DFT results

Within HSE06 hybrid DFT, the Au_Si–N_Si center in Si (charge 0, spin 1, about C3v symmetry, nucleus: Si with 4 Si at 2.35 to 2.36 Å, 5.92 Å from the atom with the most spin, mean of 6 alike) (remark: the ground state is unsure; the isotropic part lacks core polarization) is found to have a principal ²⁹Si hyperfine value (smallest in size) of -9.14 MHz, a principal ²⁹Si hyperfine value (middle in size) of -9.47 MHz and a principal ²⁹Si hyperfine value (largest in size) of -15.9 MHz.